Simulation summary

YNi2Ga2 (P4/nmm) by r2SCAN → 4d orbital population per Y atom (occupied states) 2.0, yttrium 4d band centre (filled states only, Fermi level at zero) -2.57 eV, 3d orbital population per Ni atom (occupied states) 8.9, nickel 3d band centre (filled states only, Fermi level at zero) -1.99 eV, 4s orbital population per Ga atom (occupied states) 1.2, gallium 4s band centre (filled states only, Fermi level at zero) -6.85 eV